Simulation summary

1. cubic ordered Hg$_{0.25}$Zn$_{0.75}$Se (P$\bar{4}$3m): DFT (r2SCAN) static permittivity behind the polarons 12.2
2. tetragonal silver zinc indium selenide (AgZn$_2$InSe$_4$) (I$\bar{4}$2m): DFT (r2SCAN) static permittivity behind the polarons 10.4
3. tetragonal copper bromide (CuBr) (P4/nmm): DFT (r2SCAN) static permittivity behind the polarons 9.5
4. orthorhombic Bi$_3$NaO$_4$I$_2$ (Amm2): DFT (r2SCAN) static permittivity behind the polarons 25.8
5. trigonal BiGeSbO$_6$ (P312): DFT (r2SCAN) static permittivity behind the polarons 24.6
6. trigonal potassium palladium carbide (K$_2$PdC$_2$) (P$\bar{3}$m1): DFT (r2SCAN) static permittivity behind the polarons 9.9
7. pyrite-type ZnSe2 (Pa-3): DFT (r2SCAN) static permittivity behind the polarons 20.9
8. rhombohedral cesium yttrium telluride (CsYTe$_2$) (R$\bar{3}$m): r2SCAN+rVV10 static permittivity behind the polarons 11.3
9. K3TaTe2Se2 (Fmm2): r2SCAN+rVV10 static permittivity behind the polarons 7.5
10. orthorhombic magnesium chromium oxide (MgCrO$_4$) (Cmcm): DFT (r2SCAN) static permittivity behind the polarons 7.4
11. orthorhombic Si$_2$O$_3$Te (Ima2): DFT (r2SCAN) static permittivity behind the polarons 4.6
12. monoclinic sodium silver gold fluoride (Na$_2$AgAuF$_4$) (P2/m): DFT (r2SCAN) static permittivity behind the polarons 5.4